Ga₂Cr₃Nb₃ (Pmm2)
functional: PET-OMat-S (machine-learned potential)
shear modulus (Hill average): 72.19 GPa
Young's modulus (Hill average): 188.2 GPa

AlInS₃ (Cm)
functional: SevenNet-l3i5+D3(BJ) (machine-learned potential)
shear modulus (Hill average): 26.01 GPa
Young's modulus (Hill average): 68.48 GPa
Poisson's ratio (Hill average): 0.317
longitudinal speed of sound in a polycrystal: 5.032 km/s
transverse speed of sound in a polycrystal: 2.607 km/s
elastic Debye temperature: 316.7 K

Sr3BaHF7 (Amm2)
functional: SevenNet-0 (machine-learned potential)
shear modulus (Hill average): 25.40 GPa
Young's modulus (Hill average): 65.99 GPa

MoTiCa₂O₆ (Fm3̄m)
functional: SevenNet-l3i5 (machine-learned potential)
shear modulus (Hill average): 5.45 GPa
Young's modulus (Hill average): 16.17 GPa
elastic constant C11: 205.9 GPa
elastic constant C12: 157.5 GPa
elastic constant C44: 0.54 GPa
Poisson's ratio (Hill average): 0.484

ScZn3Ag4 (Im-3m)
functional: PET-OMat-S (machine-learned potential)
shear modulus (Hill average): 13.34 GPa
Young's modulus (Hill average): 37.82 GPa
elastic constant C11: 79.84 GPa
elastic constant C12: 75.26 GPa
elastic constant C44: 34.25 GPa

ordered Sn₀.₅Ge₀.₅ (P6₃mc)
functional: DFT-LDA
shear modulus (Hill average): 33.57 GPa
Young's modulus (Hill average): 84.22 GPa
elastic constant C11: 106.2 GPa
elastic constant C12: 38.23 GPa
elastic constant C13: 25.05 GPa
elastic constant C33: 125.6 GPa

InYN₂ (P4/mmm)
functional: RPBE
shear modulus (Hill average): 95.98 GPa
Young's modulus (Hill average): 234.8 GPa
elastic constant C11: 280.9 GPa
elastic constant C12: 55.23 GPa
elastic constant C13: 87.55 GPa
elastic constant C33: 249.5 GPa

GaIn₂LuO₆ (R3)
functional: PET-MAD-S 1.6 (machine-learned potential)
shear modulus (Hill average): 70.92 GPa
Young's modulus (Hill average): 187.7 GPa
elastic constant C11: 307.0 GPa
elastic constant C12: 160.2 GPa
elastic constant C13: 113.8 GPa
elastic constant C33: 235.5 GPa